Calculated properties

[r2SCAN on r2SCAN+rVV10 geometries] (101) face of alpha-cristobalite SiO2 carrying 4.9 hydroxyls per square nanometre as single silanols, Se atom (in C3H9ClSbSeSi; bonded to Si and Sb; accepting an H bond from O) of the adsorbed product of the step O-SbCl2* + Se(SiMe3)2 → O-SbCl(Se(SiMe3))* + SiMe3Cl (earlier: SbCl3 binds at O-H and loses Cl as HCl), surface coverage 0.61 nm⁻² (remark: the product may have lower forms): Bader charge of Se (ground state) = -0.96 e
[HSE06 ΔSCF on r2SCAN+rVV10 geometries] hydroxylated monoclinic HfO2 (001) facet with 7.6 μ-OH groups per nm², surface Hf atom (bonded to 5 O, and to F of the adsorbate; 1.2 Å below the adsorbate-free surface's top heavy atom) beside reacted XeF2 (split into Xe (with no bond to the surface) and 2 × F (on Hf)), surface coverage 0.95 nm⁻² (remark: its lab check passed, but had no case like this; its calibration, in a metal, may not carry over; other products may be lower; less sure for a transition metal in a compound): core-level Hf 4f7/2 binding energy (from the vacuum level of the adsorbate-free surface, calibrated to one measured line) = 21.89 eV
[HSE06 on r2SCAN geometries] an extra Ag atom in amorphous SiO2 of ordinary density, built by bond switching, mean over cells' lowest sites (remark: not checked against measurements; the glass is a bond-switching model; an electronic state is unsure; inside a band): transition level above valence band (+2/+1) = -0.86 eV
[HSE06 on r2SCAN geometries] amorphous In-Ga-Zn oxide (In:Ga:Zn = 2:3:1), O atom (bonded to 3 In and 1 Ga; to 2 In and 1 Ga without the defect; 3.54 Å from the defect) at an O vacancy (charge +2; the missing O was bonded to 2 In, 1 Ga and 1 Zn; nearest metals In at 2.3 Å, In at 2.6 Å, Zn at 2.7 Å, Ga at 2.7 Å and In at 3.4 Å) (remark: such values missed their lab check; a learned potential made the glass): quadrupole coupling C_Q of ¹⁷O = 3.11 MHz
[DD-PBE0 on HSE06 geometries] alpha-Al2O3 in R-3c, Ga on Al's site next to Zn on Al's site, charge +1, spin 1, about C1 symmetry, nucleus: Al with 6 O at 1.83 to 1.99 Å, 1.89 Å from the atom with the most spin (remark: HSE06, which gave the structure, may spread the hole too far): quadrupole coupling eQVzz/h of ²⁷Al = -2.78 MHz, net spin on the atom (in its Voronoi cell) = -0.008 electrons
[DD-PBE0 on HSE06 geometries] ordered Hf0.5Zr0.5O2 in Pc, complex formed by W replacing Hf and interstitial O, polar orthorhombic phase, Hf and Zr in alternate (001) planes, charge -1, spin 1/2, about C1 symmetry, nucleus: Hf with 7 O at 2.02 to 2.35 Å, 3.66 Å from the atom with the most spin: net spin on the atom (in its Voronoi cell) = 0.005 electrons
[G0W0@ωB97X-D3(BJ)//ωB97X-D3(BJ)] gaseous InCl2I, name: dichloroiodoindium (remark: not checked against measurements): binding energy of occupied level 8 (counted from the highest, with levels of like energy grouped) = 21.6 eV, binding energy of occupied level 9 (counted from the highest, with levels of like energy grouped) = 24.3 eV, binding energy of occupied level 10 (counted from the highest, with levels of like energy grouped) = 24.8 eV, binding energy of occupied level 11 (counted from the highest, with levels of like energy grouped) = 26.4 eV, binding energy of occupied level 12 (counted from the highest, with levels of like energy grouped) = 26.6 eV
[RPBE on r2SCAN+rVV10 geometries] (001)-oriented polar orthorhombic Hf0.5Zr0.5O2 (space group Pca2_1) between short-circuited (110)-oriented tungsten electrodes, single-domain ordered alloy 8 cation planes thick, atomically sharp interfaces, body-centered cubic tungsten strained to the film, top contact with lanthanum replacing every outermost cation and 1/2 oxygen removed per replaced cation, polarization measured from cubic fluorite and directed away from that contact (remark: not checked against measurements): shift of the top interface's electron barrier from the stoichiometric interface's = 0.71 eV
[PBEsol on r2SCAN geometries] purple gold (AuAl2) in Fm-3m, vacancy-mediated migration of Y, replacing aluminum, with an aluminum-site vacancy as its partner (remark: the same calculation in r2SCAN missed its lab check; may not be converged with the cell's size): activation energy of diffusion at a fixed vacancy concentration = 0.40 eV
[rev-vdW-DF2] individual magnesium atom adsorbed on Si(111) whose outermost atoms are each terminated by one chlorine atom (remark: the same calculation in r2SCAN+rVV10 missed its lab check on barriers; the adatom is metastable, as it's lower once it enters or rearranges the surface): hopping diffusion barrier in the easiest direction = 0.288 eV
[HSE06 on r2SCAN geometries] amorphous In-Zn oxide (In:Zn = 1:1), O atom (of a hydroxyl; neighbours Zn at 1.98 Å (which has 3 O), In at 2.30 Å (6 O), Zn at 2.40 Å (5 O); H at 0.991 Å; 0.99 Å from the defect) at interstitial H (charge -1; as a hydroxyl; nearest metals Zn at 2.3 Å, In at 2.5 Å, Zn at 2.5 Å, Zn at 2.7 Å and In at 3.0 Å) (remark: such values missed their lab check; a learned potential made the glass; it may ionize in a larger cell; metals trap two of the electrons, and in HSE06 such forms are almost never as stable as charge +1; includes a lasting rearrangement of the glass): quadrupole coupling C_Q of ¹⁷O = 5.45 MHz, field-gradient asymmetry η = 0.65
[ωB97M-V/SMD//B3LYP-D4] Ge–Si bond cleavage in Ge(OH)F2-SiH3 (a cluster model of SiGe) by F⁻ in aqueous solution, 3 added explicit waters, c(etchant) = 1 mol/L, along the associative path (remark: this method missed its lab check; no saddle was found, so a constrained structure stands in for it): Gibbs energy of the first transition state relative to the separated reactants (Ge-F forms, 25 °C) = 22.9 kJ/mol
[r2SCAN] amorphous In-Ga oxide (In:Ga = 1:1), O atom (bonded to 1 In and 2 Ga; 2.77 Å from the defect) at an O vacancy holding one H (charge -1; as H on metal; the missing O was bonded to 2 In and 2 Ga; nearest metals Ga at 2.3 Å, In at 2.3 Å, Ga at 2.5 Å, In at 2.7 Å and Ga at 2.8 Å) (remark: such values missed their lab check; a learned potential made the glass; it may ionize in a larger cell; metals trap two of the electrons, and in HSE06 such forms are almost never as stable as charge +1): quadrupole coupling C_Q of ¹⁷O = 5.09 MHz, field-gradient asymmetry η = 0.66
[r2SCAN ΔSCF on r2SCAN+rVV10 geometries] 0.25 ML O(fcc)/Ir(111)-(2×2), surface Ir atom (bonded to H and 9 Ir; 1.2 Å below the adsorbate-free surface's top heavy atom) beside intact adsorbed SiH3(NEt2), surface coverage 0.98 nm⁻² (remark: its lab check passed, but had no case like this; at best metastable, as a reacted form is lower): core-level Ir 4f7/2 binding energy (from the Fermi level, calibrated to one measured line) = 60.32 eV, core-level Ir 4f7/2 binding-energy shift (relative to the substrate's own line) = -0.49 eV, initial-state part of the Ir 4f7/2 shift (relative to the substrate's own line) = -0.56 eV, final-state (screening) part of the Ir 4f7/2 shift (relative to the substrate's own line) = 0.07 eV
[r2SCAN with HSE06 band edges] ordered In0.25Al0.75As in P-43m, Sc replacing In, ordered alloy, at the chemical-potential limit that minimizes the defect formation energy, μ_Sc = -3.19 eV and μ_In = -0.78 eV referenced to the elements (remark: the defect may not keep this charge in a larger cell; not checked against measurements): formation energy with Fermi level at valence band top (charge -2) = 6.58 eV
[r2SCAN+rVV10] β-Si3N4(0001) with NH2 and NH coverages of 6.0 and 6.0 nm⁻², loss peak (mostly the bend of NH bonded to Hf and Si) in the infrared difference spectrum (after less before, reacting groups only, field normal to the surface, 20 cm-1 line width) of the step N-Hf(NH2)(NEtMe)2* + NH3 → N-Hf(NH2)2(NEtMe)* + HNEtMe (earlier: Hf(NEtMe)4 binds at N-H and loses NEtMe as HNEtMe, then NH3 replaces the grafted group's NEtMe with NH2, releasing HNEtMe), supercell cross-section 1.5 nm² (remark: such values missed their lab check in r2SCAN+rVV10; the product may have lower forms): harmonic wavenumber = 971 cm-1
[LAK on r2SCAN geometries] amorphous phase of In-Ga-Zn-O with 1:4:1 cation stoichiometry, Ga atom (bonded to 5 O; 3.43 Å from the defect) at an O vacancy holding one H (charge +1; as H on metal; the missing O was bonded to 1 In and 3 Ga; nearest metals Ga at 1.9 Å, Ga at 2.1 Å, Ga at 2.5 Å, In at 2.5 Å and Ga at 3.2 Å) (remark: such values missed their lab check; a learned potential made the glass; the sign means little, as η is near 1): quadrupole coupling C_Q of ⁷¹Ga = 12.2 MHz
[r2SCAN+rVV10] (111)-oriented gold with a clean surface, etch step CF4(g) → CF3 (on 1 Au) + F (on 3 Au) (CF4 breaking its C-F bond), 1.16 nm^2 surface supercell (remark: not checked against measurements): activation barrier (from the adsorbed state) = 2.66 eV, transition-state energy (relative to the separated reactants) = 2.42 eV, reverse barrier = 1.37 eV, overall barrier (largest rise from any state to a later one) = 2.66 eV
[HSE06 ΔSCF on r2SCAN geometries] amorphous phase of In-Ga-Zn-O with 1:1:2 cation stoichiometry, metal with a share of the trapped electrons at an O vacancy holding one H (charge -1; with two electrons trapped on metals) (remark: not checked against measurements; a learned potential made the glass; some sites may ionize in a larger cell; some sites include a lasting rearrangement of the glass; most sites are probably less stable than at charge +1): scatter (1σ) of the core-level Ga 2p binding-energy shift (over 12 sites where that is Ga) = 0.29 eV, scatter (1σ) of the core-level In 3d binding-energy shift (over 23 sites where that is In) = 0.29 eV
[optB86b-vdW] monolayer PtSe2 on a polar monolayer of CuBiP2S6, √3×√3 on 1×1 cells, rotated by 30°, the polar layer strained to fit, as the polar layer's dipole switches from away from PtSe2 to toward it (remark: not checked against measurements; sensitive to the choice of valence shells): change in energy = -1.83 meV/Å²
[TASK] a Si vacancy with added 2 H near the interface of SiO2 on Si0.75Ge0.25(001) strained to Si, 3.5 Å into the Si0.75Ge0.25 from interface 1 (remark: one site in one model; the same calculation in HSE06 missed its lab check): transition level above valence band of Si0.75Ge0.25 (0/-1) = 0.42 eV, transition level above valence band of Si0.75Ge0.25 (-1/-2) = 0.83 eV
[r2SCAN+rVV10] antipolar Pbca ZrO2 (210) slab in vacuum (8 cation layers), indexed with a = 10.1 Å, b = 5.3 Å, c = 5.1 Å, coverage of 3 H2O per 74 Å² on each surface (remark: not checked against measurements): spacing between cation layers 1 and 2 (counted from the surface, mean of both faces) = 1.530 Å, spacing between cation layers 2 and 3 (counted from the surface, mean of both faces) = 2.090 Å, spacing between cation layers 3 and 4 (counted from the surface, mean of both faces) = 1.562 Å, spacing between cation layers 4 and 5 (counted from the surface, mean of both faces) = 2.077 Å
[r2SCAN] Cl in place of Al at the Al3Sc(111)/AlN(000-1) (wurtzite, N-terminated) coincidence interface, one solute per 1.16 nm² of interface, lattice-matched at 4:13 surface cells with a 13.9° twist, mismatch strain of 3.2% and 3.2% taken up by AlN (remark: not checked against measurements; an idealized interface, with no sites tried inside the AlN; the solute relaxes over 1 Å off that site): segregation energy from a substitutional site in bulk Al3Sc (negative if bound) (most stable site) = -2.43 eV
[r2SCAN on r2SCAN+rVV10 geometries] clean NiAl(110) surface, C atom (bonded to 3 H and C) of intact adsorbed EtNH2, surface coverage 1.08 nm⁻² (remark: the hole is probably overscreened in this small cell; a charge-transfer final state, so the main line may lie higher): Bader charge of C (with the core hole, counting its charge) = -1.16 e, adsorbate's gain of Bader electrons with the core hole (which overstates the charge transfer) = 0.53
[r2SCAN on r2SCAN+rVV10 geometries] Al3O3N with an amorphous structure, one triplet O2 molecule (remark: not checked against measurements; a learned potential made the glass; the search can miss sites where the gas takes an electron or reacts; for the intact gas, which may also react with the glass; may be too low, as a cell with no path isn't counted; in some cells the gas reacts beyond the saddle, or the gas is partly an ion, which semilocal DFT favours, or some of the gas's spin passes to the glass, or the barrier is only a lower bound for its path, or a lower path may be missing): barrier to permeation (highest point of the easiest path through the glass, relative to the free gas, median over 4 cells) = 4.81 eV
[r2SCAN] aluminum (Al) in Fm-3m, vacancy-mediated migration of Ca, replacing aluminum, with an aluminum-site vacancy as its partner: magnetic moment of Ca (in the lowest state) = 0 μB, relaxation volume (in the lowest state) = 13.1 Å³, shortest Ca-Al distance (in the lowest state) = 2.89 Å
[PBE0-D3(BJ)/SMD//B3LYP-D4 with 12 explicit outer waters] uptake of one HF by aqueous [MoO(OH)4]⁻ to form [MoOF(OH)3(H2O)]⁻ (remark: not checked against measurements, and ωB97M-V/SMD's mean absolute error on binding constants is 2.5 log units): log10 of the equilibrium constant at 25 °C = 1.4
[G0W0@r2SCAN + r2SCAN relaxation energies] α-tellurium dioxide, Rh replacing Te (remark: less sure for a partly filled d or f shell; the host's gap may be too narrow; not converged with the cell's size; not checked against measurements): transition level above valence band (0/-1) = 1.48 eV, transition level above valence band (-1/-2) = 2.75 eV, transition level above valence band (-2/-3) = 3.16 eV
[r2SCAN+rVV10] single Cl atom on a freestanding 1H-WSe2 monolayer with one Se vacancy in the top surface (remark: barely checked against measurements): binding energy (at its deepest site, against the free atom, positive if bound) = 2.99 eV, energy relative to ½ Cl2 (at its deepest site) = -1.70 eV, energy relative to an adatom on the pristine sheet (at its deepest site) = -2.03 eV
[RPBE//r2SCAN+rVV10] H/Si0.5Ge0.5(100)-(2×1) at a coverage of one H on each dimer atom, etch step H2O2(g) → H2O (near the surface, with no covalent bond to it) + O (on a further Si and a further Si), with the surface's Si-Si parted (the first reaction of H2O2 near the Si-Ge back bond of (*Ge)2(*GeH)SiH), near the site: one Ge that starts bonded to Si at 2.39, Si at 2.40, Si at 2.44 and Ge at 2.45 Å, 1.22 nm² cell (remark: not checked against measurements; one random arrangement of the alloy): adsorption energy before reaction (negative if bound) = 0.13 eV, reaction energy (from the separated reactants to the product) = -3.99 eV
[HSE06] magnesia (MgO) in Fm-3m, Zr replacing Mg, total spin moment of 0 μB in the +2 charge state and 1 μB in the +1 charge state (remark: the carrier changes its orbital on the way; such barriers missed their lab check, and real ones can be far lower): Marcus capture barrier (electron capture at charge +2) = 0.02 eV
[LAK on r2SCAN geometries] amorphous phase of In-Ga-Zn-O with 5:1:3 cation stoichiometry, Zn atom (bonded to 5 O; to 4 O without the defect; 2.74 Å from the defect) at interstitial H (charge +1; as a hydroxyl; nearest metals In at 2.5 Å, In at 2.6 Å, Zn at 2.6 Å, In at 2.7 Å and Zn at 2.7 Å) (remark: such values missed their lab check; a learned potential made the glass): quadrupole coupling C_Q of ⁶⁷Zn = 24.6 MHz